Simulation summary

DFT-r2SCAN gives AuCo₂Sn (P6̄m2) a magnetization M of 0.71 Bohr magnetons per atom.
MACE-MPA-0 (machine-learned potential) gives WVO₄ (Cmmm) (ε_biax = +1% in the (010) plane, all other strains zero) (remark: doubtful: it relaxed to a cell whose proportions differ from the given one's by over 8%) a strain energy E_s of 3.605 meV atom⁻¹ and a direction-averaged in-plane stress σ_ip (positive for tension) of 4.886 GPa.
DFT-r2SCAN predicts that HfZr₂TiO₈ (Cm) (+1.5% (010) biaxial strain) has a longest Ti–X distance (X = first-shell neighbor) of 2.024 Å and an ε_zz (z normal to the (010) plane) of -1.140 %.
DFT-PBE predicts that CuAl₃ (P4/mmm) (remark: doubtful) has a bulk modulus B_0 of 93 GPa.
PET-OMAD-S (machine-learned potential) predicts that Zn₃GeSSe₂Te (Pm) has a volume of 23.0 Å^3/atom.
DFT-PBE predicts that ZrMoCN (P3m1) (under +1.12% shear between [112̄0] and [11̄00]) has a mean NN distance of 2.231 Å, a smallest first-neighbour distance of nitrogen of 2.237 Å and a longest N–X distance (X = first-shell neighbor) of 2.322 Å.
HSEsol gives an atomically thin sheet of CuInSe₂ (with the lattice vectors of CuInTe₂) an IP of 6.23 eV.
revPBE predicts that an atomically thin sheet of SnSe has an electron affinity of 3.20 eV.
DFT-PBE predicts that Mg₄SiGe (P4/mmm) ([100] axis strained uniaxially by +1.5%) has a strain energy E_s of 1.510 meV atom⁻¹ and a uniaxial stress (+ tensile, − compressive) of 1.508 GPa.
DFT-HSE06 predicts that GeSnSSe (R3m) (-1% (0001) biaxial strain) (remark: doubtful: the step to a band edge, which was taken from another method's bands, may not hold here) has a calculated energy band gap of 0.23 eV.
PET-MAD-S 1.6+D3(BJ) (machine-learned potential) gives W₄S₇Te (Cm) ([100] axis strained uniaxially by -0.8%) a strain energy E_s of 0.822 meV atom⁻¹ and a uniaxial stress (+ tensile, − compressive) of -1.734 GPa.
DFT-r2SCAN predicts that ZrNbN₂ (Pmmn) has a theoretical density of 7.785 g/cc and a mean NN distance of 2.232 Å.
DFT-HSE06 gives KLiTa₂O₆ (R32) a calculated energy band gap of 3.93 eV.
DFT-PBE predicts that Ti₃Pt₃Ge₂Si (I4̄m2) (+3% (001) biaxial strain) has a directionally averaged hole effective mass (harmonic mean) of 0.664 m_e, a strain energy E_s of 17.25 meV atom⁻¹ and a direction-averaged in-plane stress σ_ip (positive for tension) of 5.271 GPa.
DFT-PBE predicts that Ni₂Pt₂GeSi₃ (Pm) (P = 2.5 GPa) has an electronic DOS in a window of about ±0.4 eV centered on the Fermi energy of 0.293 states/eV per atom.
TPSS gives FeCo₃ (Pmm2) (+0.5% (001) biaxial strain) a magnetization M of 1.81 Bohr magnetons per atom.
DFT-r2SCAN predicts that CaAgCoF₆ (P3̄1c) has a magnetization M of 0.45 Bohr magnetons per atom.
revTPSS predicts that SnSiO₄ (Cmmm) (ε_biax = +2.4% in the (010) plane, all other strains zero) has a calculated smallest direct gap of 1.435 eV.
DFT (LDA) predicts that Mn₂ZrTiO₆ (R3) has an E_form of -2.70 eV per atom.
DFT-PBE gives hcp Ni (P6₃/mmc) a theoretical density of 8.932 g/cc, a mean NN distance of 2.485 Å, an a of 2.485 Å, a unit cell dimension c of 4.080 Å and a closest interatomic contact involving nickel of 2.485 Å. In the lab, Ni (P63/mmc) shows a = 2.495, c = 4.088 Å (α, hcp, 298 K). In the lab, Ni (fcc, Fm-3m) shows a density of 8.89 g/cm³.
DFT-PBE predicts that LuScTaNbO₈ (P2) (+4.5% (010) biaxial strain) has a calculated smallest direct gap of 3.294 eV.
vdW-DF-C09 predicts that Ta₅AlSiC₃ (R3m) has a volume of 13.4 Å^3/atom.
PET-OMat-S (machine-learned potential) gives CuCo (P-3m1) a Hill-averaged shear modulus G_H of 66.82 GPa, an E_Hill of 176.6 GPa, a c11 of 274.1 GPa, a c12 of 135.8 GPa, a c13 of 93.61 GPa and a c33 of 292.1 GPa.
DFT-r2SCAN gives WHf₃Se₅Te₃ (P3m1) (with the lattice vectors of WMo₃Se₅Te₃) a calculated energy band gap of 0.00 eV.